Al2O3(1-102) (α phase, hydroxylated, terminal OH: 4.1 nm⁻², bridging OH: 4.1 nm⁻²), S atom (in C2H5S; bonded to C, and to Al of the surface; accepting 2 H bonds from O) of reacted EtSH (split into C2H5S (on Al) and H (on O)), coverage 0.82 × 10¹⁴ cm⁻²
functional: r2SCAN+rVV10
remark: other products may be lower
bond length S-C: 1.84 Å
bond length S-Al (to the surface): 2.38 Å
shortest hydrogen-bond length from H to its acceptor (accepted from O): 1.82 Å
height above the adsorbate-free surface's top heavy atom: 0.7 Å